DFT results

transition-state theory on r²SCAN+rVV10 (no better than guessing on published processes) run on bare Si(100), with buckled dimers (p(2×2)) versus amorphous Si3N4 with 4.3 NH2 and 4.3 NH per nm², initial uptake of Si2H6 with no inhibitor, under 10 Pa of precursor (remark: this method missed its lab check on sticking probabilities; first steps on ideal surfaces, not a film's selectivity; one patch of a glass that a learned potential made; the slab has a lower form; this approach missed its lab check on selectivity; uptake on Si3N4 may be too low) finished: Δlog₁₀(uptake rate) at 400 °C (bare Si minus Si3N4) = 9.3